Calculated properties

Within ωB97M-V//ωB97X-D3(BJ), the gas-phase dissociative ionization e⁻ + Si(OMe)3(OPh) → Si(OMe)3 + OPh⁺ + 2 e⁻ (remark: not checked against measurements) is found to have a 0 K thermochemical threshold energy of 13.20 eV.
the gas-phase dissociative electron attachment e⁻ + MoCl5(NHtBu) → MoCl5 + NHtBu⁻ was studied in PBE0-D3(BJ)//ωB97X-D3(BJ) (remark: not checked against measurements; the neutral has a lower form), where its 0 K thermochemical threshold energy equals 0.75 eV.
Within ωB97M-V//ωB97X-D3(BJ), loss of a neutral P atom on electron ionization of gaseous P(OH) to leave OH⁺ and 2 free electrons (remark: not checked against measurements) is found to have a 0 K thermochemical threshold energy of 16.80 eV.
the gas-phase dissociative ionization e⁻ + CH2(SiMe3)2 → (CH3)3SiCH2Si(CH2)(CH3)2 + H⁺ + 2 e⁻ (parent molecule: bis(trimethylsilyl)methane) was studied in ωB97M-V//ωB97X-D3(BJ) (remark: not checked against measurements), where its 0 K thermochemical threshold energy equals 17.75 eV.
the gas-phase dissociative ionization e⁻ + SnCl3(NMe2) → SnCl2(NMe2)⁺ + Cl + 2 e⁻ was studied in r2SCAN-D4//ωB97X-D3(BJ) (remark: not checked against measurements), where its 0 K thermochemical threshold energy equals 11.24 eV.
Within ωB97M-V//ωB97X-D3(BJ), electron-impact dissociative attachment of C4F10 gas forming CF3CFCF2CF3 and F⁻ (parent molecule: decafluorobutane) (remark: not checked against measurements) is found to have a 0 K thermochemical threshold energy of 1.58 eV.
electron-impact dissociative attachment of RuO2Br2 gas forming RuOBr2 and O⁻ was studied in B2GP-PLYP-D3(BJ)//ωB97X-D3(BJ) (remark: not checked against measurements; a ground state's spin is unsure), where its 0 K thermochemical threshold energy equals 2.93 eV.
the gas-phase dissociative ionization e⁻ + NH2Cl → NHCl + H⁺ + 2 e⁻ was studied in r2SCAN-D4//ωB97X-D3(BJ) (remark: not checked against measurements), where its 0 K thermochemical threshold energy equals 17.24 eV.
the gas-phase dissociative ionization e⁻ + Fe(OH)(Me-amd) → Fe(Me-amd)⁺ + OH + 2 e⁻ (Me-amd: N,N'-dimethylacetamidinato) was studied in ωB97M-V//ωB97X-D3(BJ) (remark: not checked against measurements), where its 0 K thermochemical threshold energy equals 10.57 eV.
the gas-phase dissociative electron attachment e⁻ + LaCl2(NMe2) → LaCl(NMe2) + Cl⁻ was studied in B2GP-PLYP-D3(BJ)//ωB97X-D3(BJ) (remark: not checked against measurements), where its 0 K thermochemical threshold energy equals 1.85 eV.
Within ωB97M-V//ωB97X-D3(BJ), the gas-phase dissociative electron attachment e⁻ + SiH(NsBu2) → Si(NsBu2) + H⁻ (remark: not checked against measurements) is found to have a 0 K thermochemical threshold energy of 2.54 eV.
Within CCSD(T)//ωB97X-D3(BJ), the gas-phase DEA pathway of AsO(OH)2 with AsO(OH)⁻ as the ionic fragment and OH as the neutral fragment (remark: not checked against measurements) is found to have a 0 K thermochemical threshold energy of 0.64 eV.